DFT results

Sc2AsSe (Pmmn)
functional: OFR2
remark: doubtful: it includes the strain energy of another functional's geometry
E_f: -1.67 eV atom⁻¹

BaRu2BP (I4mm)
functional: r2SCAN+D3(BJ)-ATM
E_f: -0.73 eV atom⁻¹

SrCd2Bi2 (P-3m1)
functional: r2SCAN+SOC
E_f: -0.48 eV atom⁻¹

PtPbS (Pca21)
functional: DFT-LDA
remark: doubtful: it includes the strain energy of another functional's geometry
E_f: -0.44 eV atom⁻¹

Zr2AgCu (P4/mmm)
functional: r²SCAN
E_f: -0.03 eV atom⁻¹

Sr2Zn3 (Immm)
functional: MACE-MPA-0 (machine-learned potential)
E_f: -0.21 eV atom⁻¹

Cs2NaLuI6 (Fm-3m)
functional: r²SCAN
E_f: -1.81 eV atom⁻¹

CsGeH3 (R3m)
functional: HSE
E_f: -0.15 eV atom⁻¹

Ti3AuRh2 (P4/mmm)
functional: PET-OMat-S (machine-learned potential)
E_f: -0.62 eV atom⁻¹

CaIrAl4Si2 (P4/mmm)
functional: HSE
E_f: -0.61 eV atom⁻¹

Y2ZnIn (Amm2)
functional: PET-MAD-S 1.6 (machine-learned potential)
E_f: -0.50 eV atom⁻¹

PdNiGe (P4/nmm)
functional: AM05
E_f: -0.52 eV atom⁻¹

WMoSi2 (P4mm)
functional: GGA-PBEsol
E_f: -0.41 eV atom⁻¹

In5N4 (R-3m)
functional: vdW-DF3-opt1
E_f: 0.12 eV atom⁻¹

ordered Ta0.25Nb0.75N (Cm)
functional: PET-OMAD-S (machine-learned potential)
E_f: -1.29 eV atom⁻¹

CuAgHgGeS3Te (P1)
functional: PET-OMat-S (machine-learned potential)
E_f: -0.21 eV atom⁻¹

Rb2ZnH4 (I4/mmm)
functional: PET-MAD-S 1.6 (machine-learned potential)
E_f: -0.17 eV atom⁻¹

HfZrCN (I41md)
functional: GGA-PBEsol
E_f: -1.50 eV atom⁻¹

Nb3CN2 (Ima2)
functional: DFT-LDA
remark: doubtful: it includes the strain energy of another functional's geometry
E_f: -1.26 eV atom⁻¹

ScYPtGa (Amm2)
functional: GGA-PBEsol
E_f: -0.92 eV atom⁻¹

Ga5N4Sb (Cm)
functional: r²SCAN
E_f: -0.23 eV atom⁻¹

strontium scandate (SrSc2O4) (Ama2)
functional: SevenNet-0 (machine-learned potential)
E_f: -3.21 eV atom⁻¹

Ni4CdSb (C2/m)
functional: MACE-MPA-0 (machine-learned potential)
E_f: 0.03 eV atom⁻¹

Sc6PtAl2 (P-62m)
functional: r²SCAN
E_f: -0.57 eV atom⁻¹